First-principles data

gaseous Hf(C9H27Si4)(NMe2)3 (C9H27Si4 has SMILES C[Si](C)(C)[Si-]([Si](C)(C)C)[Si](C)(C)C), from the crystal with space group R3c, 2 formula units per primitive cell
functional: rev-vdW-DF2
total dipole moment: 3.39 D
lowest harmonic frequency ω_min: 22 cm^-1
mean bond length ⟨d(Hf–N)⟩: 2.017 Å
mean bond length ⟨d(Hf–Si)⟩: 2.742 Å

gaseous Ti(NMe2)3(dmp), dmp: 3-dimethylaminopropyl
functional: PBE0-D3(BJ)
permanent dipole moment: 2.56 D
HOMO energy level: -5.22 eV
calculated HOMO–LUMO gap: 4.90 eV
zero-point energy (ZPE): 1083.9 kJ/mol
standard absolute molar entropy, 298 K: 646 J/(mol K)
harmonic frequency of the mode with the highest IR intensity: 2954 cm^-1

an isolated pair of neutral Al and Sb atoms, lowest electronic state found, positive if the Sb end is positive
functional: scalar-relativistic r2SCAN
dipole moment at R = 1.2 Å: -0.85 D
dipole moment at R = 1.3 Å: -1.01 D
dipole moment at R = 1.4 Å: -1.22 D
dipole moment at R = 1.5 Å: -1.46 D
dipole moment at R = 1.6 Å: -1.70 D
dipole moment at R = 1.8 Å: -2.14 D

gaseous BBr3(CO), name: tribromo(carbonyl)boron
functional: ωB97M-V without VV10//ωB97X-D3(BJ)
total dipole moment: 2.61 D

gaseous MgCpBr
functional: PBE0-D3(BJ)
permanent dipole moment: 2.96 D
HOMO energy level: -7.30 eV
calculated HOMO–LUMO gap: 6.42 eV
zero-point energy (ZPE): 223.1 kJ/mol
standard absolute molar entropy, 298 K: 344 J/(mol K)
harmonic frequency of the mode with the highest IR intensity: 810 cm^-1

gaseous SiCl2(NCO), name: dichloro(isocyanato)silicon
functional: ωB97M-V without VV10//ωB97X-D3(BJ)
total dipole moment: 0.81 D

gaseous GeF3(OH)
functional: PBE0-D3(BJ)
permanent dipole moment: 2.23 D
HOMO energy level: -10.77 eV
calculated HOMO–LUMO gap: 9.09 eV
zero-point energy (ZPE): 54.9 kJ/mol
standard absolute molar entropy, 298 K: 338 J/(mol K)
harmonic frequency of the mode with the highest IR intensity: 796 cm^-1

gaseous (CF3)2CHOH, name: hexafluoroisopropanol
functional: ωB97M-V without VV10//ωB97X-D3(BJ)
total dipole moment: 0.54 D
isotropic static electronic polarizability: 7.17 Å³

gaseous GaCl3(NH2Me)
functional: PBE0-D3(BJ)
permanent dipole moment: 6.34 D
HOMO energy level: -8.58 eV
calculated HOMO–LUMO gap: 7.55 eV
zero-point energy (ZPE): 189.5 kJ/mol
standard absolute molar entropy, 298 K: 412 J/(mol K)
harmonic frequency of the mode with the highest IR intensity: 417 cm^-1

gaseous Si(CH3)3(OSiH2OSiH2OSiH2OSiH2N(CH3)2)
functional: ωB97X-D3(BJ)
permanent dipole moment: 1.23 D

gaseous GaMe2(StBu), name: (tert-butanethiolato)dimethylgallium
functional: ωB97M-V without VV10//ωB97X-D3(BJ)
total dipole moment: 1.72 D

gaseous BF3(CO)
functional: PBE0-D3(BJ)
permanent dipole moment: 0.74 D
HOMO energy level: -11.32 eV
calculated HOMO–LUMO gap: 10.17 eV
zero-point energy (ZPE): 48.9 kJ/mol
standard absolute molar entropy, 298 K: 345 J/(mol K)
harmonic frequency of the mode with the highest IR intensity: 1469 cm^-1